DFT results

## V2CrTi in P4/mmm
LDA results
volume: 12.7 Å3/atom

## BNH5I in Cmc2_1
HSE06+D3 results
volume: 12.8 Å3/atom